* CaScSb (space group P4/nmm, No. 129): AM05+SOC formation energy -0.8 eV per atom
* BeZn2S3 (space group Imm2, No. 44): PBEsol formation energy -0.9 eV per atom